[r2SCAN] Pd at the Σ7 symmetric tilt grain boundary of bcc Mo with boundary plane (321) and tilt axis [-111], replacing Mo at the most compressed boundary site, coverage of one solute atom per 0.93 nm² (remark: this method missed its lab check): dopant or impurity segregation energy, bulk Mo substitutional site as zero (negative if trapped) = -1.12 eV
[LAK on r2SCAN geometries] a-In–Ga–Zn–O with cation ratio In:Ga:Zn = 4:1:1, In atom (bonded to 6 O at 2.07 to 2.49 Å), pristine structure from quench run 7 (remark: such values missed their lab check, which had only other elements; a learned potential made the glass): ¹¹⁵In quadrupole coupling C_Q (eQV_zz/h) = 214 MHz
[HSE06 on r2SCAN+rVV10 geometries] Pca2_1 ZrO2 (001) slab in vacuum (8 cation layers), polar axis [001], 2 H2O added to each side of the 27 Å² surface cell, positive and negative refer to the as-cut polarization (remark: not checked against measurements; the film left that phase as it relaxed, and what it became depends on the search; sensitive to the arrangement of H; the k-mesh can miss a band edge): ionization energy of the negative polar surface = 5.93 eV, E_vac − E_CBM at the negative polar face = 0.68 eV
[r2SCAN] non-crystalline In-Zn oxide of metal composition In:Zn = 1:2, O atom (bonded to 3 In and 1 Zn; to 2 In and 1 Zn without the defect; 2.81 Å from the defect) at an O vacancy (charge +2; the missing O was bonded to 2 In and 1 Zn; nearest metals In at 2.1 Å, Zn at 2.2 Å, In at 2.3 Å, Zn at 2.6 Å and Zn at 3.2 Å) (remark: such values missed their lab check; a learned potential made the glass): nuclear quadrupole coupling constant C_Q of ¹⁷O = -2.59 MHz, EFG asymmetry parameter η = 0.73
[r2SCAN] NiSi2 [Fm-3m], V_Si–N complex, N coordinated by 3 Si and 1 Ni, vacancy formation energy included, N referenced to N2 gas and removed Si to elemental Si (remark: not checked against measurements): heat of solution without zero-point correction = 1.57 eV, solution energy E_sol including zero-point energy = 1.61 eV
[detailed balance with unit sticking on rev-vdW-DF2] Al(CH3)F2 on Rh(100) (remark: this method missed its lab check on binding energies; some starts fell apart, so it may be short-lived): log₁₀ of the desorption rate coefficient in s⁻¹ at 200 °C = 4.0, log₁₀ of the desorption rate coefficient in s⁻¹ at 300 °C = 6.1, log₁₀ of the desorption rate coefficient in s⁻¹ at 400 °C = 7.5
[PBEsol] zinc-blende GaAs, Sn_As center, charge state +1, 2 unpaired electrons (remark: rough, as its electronic state depends on the k-points): on-site force constant of Sn along the softest direction = 8.3 eV/Å², Sn self-force constant in the principal direction of intermediate stiffness = 8.3 eV/Å², largest eigenvalue of the on-site force-constant matrix of Sn = 10.8 eV/Å²
[r2SCAN ΔSCF on HSE06 geometries] monoclinic HfO2(001)/amorphous SiO2 stack, O atom (bonded to 1 Si at 1.58 Å and 1 Hf at 2.01 Å with an angle of 117°; 3.4 Å from the defect's centre; 0.3 Å into the amorphous SiO2 from the interface) at an O vacancy with 2 Al in place of 2 Hf beside it (charge +2; 1.2 Å into the monoclinic HfO2 from the interface) in a stack (remark: atoms' shifts narrowly missed their lab check; one small model of the interface; atoms move off their sites): O 1s core-level shift (CLS) referenced to the same atom in the defect-free cell = -0.06 eV
[HSE06] alpha-Al2O3 [R-3c], H_i-Zr_Al associate, charge +1, spin 1/2, about C1 symmetry, nucleus: H with 1 O at 1.59 Å and 1 Zr at 1.93 Å, part of the defect and with the most spin (remark: this charge is never the stable one): ¹H HFC Axx (principal value of smallest magnitude) = 1024 MHz, median-magnitude eigenvalue of A(¹H) = 1029 MHz, largest-magnitude principal value of the ¹H hyperfine tensor = 1064 MHz
[r2SCAN+rVV10] N_O at the 180° (21-30) domain wall in wurtzite ZnO, IDB*, kink density 1 per 2.5 cells, wall displacement via kink migration, charge -1, wall coverage one defect per 89 Å²: d_min(N) at the lowest-energy domain-wall site = 1.89 angstrom, Bader atomic charge of N in the minimum-energy configuration at the domain wall = -1.52 e, d_min(N) in the preferred domain = 1.90 angstrom, net Bader charge of N in the lower-energy domain = -1.52 e
[rev-vdW-DF2] breakdown of CoH(PF3) already adsorbed on Co/Si-terminated CoSi2(110) into CoH* and PF3*: length of the breaking Co-P bond in the transition state = 2.25 angstrom, transition-state imaginary-mode wavenumber with immobile slab atoms, sign dropped = 91 1/cm, net atomic Bader charges summed over the adsorbate in the transition state = -0.44 e, zero-point energy correction to the forward activation energy = -0.04 eV
[PBEsol] amorphous InGaZnO4 surface with 6.9 OH groups per nm², band of the bend of OH bonded to Ga and In (one mode per cell) at the reacting site after the step O-H* + O-HfCl3* → (O)2HfCl2* + HCl (earlier: HfCl4 binds at O-H and loses Cl as HCl), 1.2 nm² per periodic cell (remark: not checked against measurements; one small patch, and a learned potential made the glass; the product may have lower forms): surface-normal component of the infrared intensity per cell = 24 km/mol
[optB86b-vdW on r2SCAN geometries] RhSi [Pnma], Pd dissolved, element-rich limits at μi = μi(pure element) or where a vacancy formation energy reaches zero, other compounds neglected (remark: the same calculation in r2SCAN missed its lab check): Rh-rich equilibrium activation enthalpy of diffusion via V_Si, with its most stable site as the zero of energy = 2.60 eV, equilibrium activation energy for diffusion by the Si vacancy mechanism, relative to its most stable site (Si-rich limit) = 7.30 eV
[HSE06] monoclinic HfO2 [P2_1/c], N_O-Mg_Hf associate, charge 0, spin 1/2, on the O site with 3 Hf at a mean 2.08 Å, about C1 symmetry, nucleus: Mg with 6 O at 2.01 to 2.29 Å and 1 N at 2.37 Å, part of the defect, 2.37 Å from the atom with the most spin (remark: the isotropic part lacks core polarization): principal value of A(²⁵Mg) with the lowest magnitude = 2.46 MHz, magnesium-25 hyperfine interaction along the principal axis of second-strongest coupling = 3.17 MHz, largest-magnitude ²⁵Mg A-tensor eigenvalue = 3.63 MHz
[rev-vdW-DF2] NH2 adsorbed on Ru(10-15) precovered with 8.9 NH per nm², 1.35 nm² cell: shortest N–Ru bond length between adsorbate and surface = 2.09 angstrom, N-H bond length of the adsorbed species = 1.02 angstrom
[HSE06 ΔSCF] Al2O3-covered Al0.25Ga0.75N(0001), O atom (bonded to 3 Al at 1.71 to 1.86 Å; 5.0 Å from the defect's centre; 5.1 Å into the amorphous Al2O3 from the interface at the Ga face (0001) of Al0.25Ga0.75N) at an O vacancy (charge 0; 3.6 Å into the amorphous Al2O3 from the interface at the Ga face (0001) of Al0.25Ga0.75N) in a stack (remark: atoms' shifts narrowly missed their lab check; one small model of the interface; the glass has partly ordered): O 1s chemical shift from the average binding energy in the bulk-like region of the amorphous Al2O3 in the absence of the defect = -0.45 eV
[r2SCAN+rVV10] a shorted capacitor of tetragonal (P4mm) PbTiO3 (001) between Ru(0001) electrodes, 11 cation planes thick, ending in TiO2, hcp Ru strained to fit the film, abrupt single-domain model, planes counted from the interface that the polarization points away from (remark: not checked against measurements): cation–anion polar displacement along the film normal in cation plane 7 = 0.33 angstrom, cation–anion polar displacement along the film normal in cation plane 8 = 0.45 angstrom, cation–anion polar displacement along the film normal in cation plane 9 = 0.33 angstrom, cation–anion polar displacement along the film normal in cation plane 10 = 0.42 angstrom, cation–anion polar displacement along the film normal in cation plane 11 = 0.28 angstrom
[PBEsol ΔSCF on HSE06 geometries] SiO2 on Si0.75Ge0.25(110) pseudomorphic to Si, O atom (bonded to 2 Si at 1.62 to 1.66 Å with an angle of 142°; 3.3 Å from the defect's centre; 0.9 Å into the amorphous SiO2 from the interface) at a Si dangling bond (backed by three Si, a centre of the Pb family) (charge 0; spin moment 1 μB; 0.8 Å into the Si0.75Ge0.25 from the interface) in a stack (remark: atoms' shifts narrowly missed their lab check; one small model of the interface): O 1s core-level shift in the initial-state approximation, with respect to the same atom in the absence of the defect = 0.00 eV, ΔEB^final(O 1s), screening term only, vs. the same atom without the defect = -0.02 eV
[LAK on r2SCAN geometries] amorphous In-Ga-Zn oxide (In:Ga:Zn = 3:1:2), O atom (bonded to 1 In, 1 Ga and 2 Zn; 2.67 Å from the defect) at interstitial H (charge -1; as H on metal; nearest metals In at 1.8 Å, Zn at 2.0 Å, Ga at 2.7 Å, In at 2.8 Å and Zn at 2.9 Å) (remark: such values missed their lab check; a learned potential made the glass; usually not the lowest form at this charge; includes a lasting rearrangement of the glass): nuclear quadrupole coupling constant C_Q of ¹⁷O = 1.88 MHz
[ωB97M-V/SMD//B3LYP-D4] the aqueous cleavage of the Si-Ge bond of SiF3-Ge(GeH3)3 (a cluster model of SiGe) by HF, 3 further explicit waters, etchant at 1 mol/L, associative path (remark: this method missed its lab check): electronic energy of the post-reactive complex measured from the reactants at infinite separation = -131.5 kJ/mol
[transition-state theory on r2SCAN+rVV10 with PBEsol's prefactor] a single Zr adatom at an A step (with a square microfacet) of Hf(0001) (remark: this method missed its lab check on barriers; the slab's magnetism may be an artefact; the prefactor is assumed, and may be tenfold off): hop frequency per pathway for crossing the descending step at 25 °C = 8.6e-16 s⁻¹, hop frequency per pathway for crossing the descending step at 100 °C = 3e-10 s⁻¹, hop frequency per pathway for crossing the descending step at 250 °C = 0.00062 s⁻¹, hop frequency per pathway for crossing the descending step at 400 °C = 2.0 s⁻¹
[PBE0-D3(BJ)//ωB97X-D3(BJ)] homogeneous gas-phase protolytic reaction between Al(C2H5)(CH3O)2 and CH3OH producing Al(CH3O)3 and C2H6 (remark: the same calculation in ωB97M-V missed its lab check on activation energies): H(TS) − H(separated reactants) at 298 K on the singlet (S = 0) surface = -21.3 kJ/mol
[HSE06] ordered Hf0.5Zr0.5O2 [Pc], H_i-Y_Hf associate, polar orthorhombic phase, Hf and Zr in alternate (001) planes, charge -1, spin 1/2, about C1 symmetry, nucleus: Hf with 7 O at 2.06 to 2.20 Å, 3.38 Å from the atom with the most spin (remark: hardly checked against measurements for such a metal; this charge is never the stable one; the isotropic part lacks core polarization): isotropic hyperfine coupling constant of ¹⁷⁷Hf = -5.83 MHz, axial part (A∥ − A_iso)/2 of the ¹⁷⁷Hf hyperfine tensor = 1.49 MHz
[rev-vdW-DF2] α-cristobalite SiO2(101) surface with 4.9 single silanol groups per nm², band of the Si-O stretch of OH bonded to Si (mixed with the bend of OH bonded to Si; motion of the slab's own bonds; 6 modes per cell) at the reacting site after the step Hf-O-H* + TiCl4 → Hf-O-TiCl3* + HCl (earlier: HfCl4 binds at O-H and loses Cl as HCl, then H2O replaces the grafted group's Cl with OH, releasing HCl (three times)), 1.6 nm² per periodic cell (remark: the product may have lower forms): average length of the stretching bonds = 1.631 angstrom